DFT results

HSE06 gives As1 Cr1 Se1 (No. 29) (all spins aligned parallel) a calculated band-gap energy of 1.7 eV. PBEsol gives In6 O12 W1 (No. 148) (uniaxial strain ∥ [0001]: +3.6%) an orientationally averaged effective hole mass (harmonic average) of 6.900 m₀, a strain-induced change in total energy of 8.448 meV/atom and a uniaxial tensile stress (negative in compression) of 6.040 GPa. r²SCAN+D3(BJ) gives cubic nitrogen dioxide (No. 204) an orientationally averaged effective hole mass (harmonic average) of 2.078 m₀ and an optical transition energy (median) of 5.792 eV. HSE06 predicts that Ag1 O2 Sc1 (No. 194) has a calculated direct gap Eg,dir of 4.278 eV, a shear modulus (VRH average) of 41.37 GPa, a Hill-averaged Young's modulus of 112.4 GPa, an elastic constant C11 of 215.9 GPa, an elastic constant C12 of 66.34 GPa and an elastic constant C13 of 78.28 GPa. r²SCAN+SOC predicts that S1 Se5 Ti2 V1 (No. 156) has a near-Fermi-level density of states (DOS, window half-width ≈ 0.2 eV) of 0.348 states/eV per atom, a maximum atom-resolved spin moment of 1.371 μ_B and a largest single-atom μ_orb (magnitude) of 0.023 μ_B. r2SCAN gives Al1 Ga1 Pt2 Rh1 (No. 65) a near-Fermi-level density of states (DOS, window half-width ≈ 0.2 eV) of 0.228 states/eV per atom. PBEsol gives In6 N2 P3 Sb1 (No. 6) a near-Fermi-level density of states (DOS, window half-width ≈ 0.4 eV) of 0.113 states/eV per atom. mBJ gives As1 Os1 P1 (No. 10) a calculated band-gap energy of 0.8 eV. HSEsol gives H5 Rb4 Tl1 (No. 166) a calculated band-gap energy of 1.1 eV. rSCAN predicts that Be3N2 (P63/mmc) has an orientationally averaged effective hole mass (harmonic average) of 0.787 m₀. SevenNet-l3i5+D3(BJ) (machine-learned potential) predicts that In1 La1 O4 Rb2 (No. 10) has a shear modulus (VRH average) of 37.17 GPa, a Hill-averaged Young's modulus of 95.88 GPa, a Poisson's ratio from the Hill-averaged bulk and shear moduli of 0.290, a polycrystalline longitudinal elastic wave velocity vl of 4.667 km/s, a polycrystalline transverse sound velocity of 2.540 km/s and an elastic Debye temperature θD of 324.3 K. r2SCAN predicts that Al4 Co1 Cu2 (No. 123) has a bulk elastic modulus of 134 GPa.